Simulation summary

1. hexagonal Au₃Zn (#187): DFT-PBEsol θD^el 171.4 K